neutral Na atom interacting with a neutral Ba atom in vacuum, state: lowest found, energy reference: free atoms / scalar-relativistic PBE0 (remark: not checked against measurements) / E<sub>int</sub> at R = 1.1 Å: 75.11 eV / E<sub>int</sub> at R = 1.2 Å: 53.71 eV / E<sub>int</sub> at R = 1.3 Å: 39.19 eV / E<sub>int</sub> at R = 1.4 Å: 28.82 eV / E<sub>int</sub> at R = 1.5 Å: 21.25 eV / E<sub>int</sub> at R = 1.6 Å: 15.54 eV
zirconia (P4<sub>2</sub>/nmc), interstitial Mo / DD-RSH-CAM (remark: this charge state isn't settled) / minimum Mo–O interatomic distance in charge state +6: 1.80 Å / minimum Mo–O interatomic distance in charge state +5: 1.87 Å / minimum Mo–O interatomic distance in charge state +4: 2.09 Å / minimum Mo–O interatomic distance in charge state +3: 2.07 Å / minimum Mo–O interatomic distance in charge state +2: 2.10 Å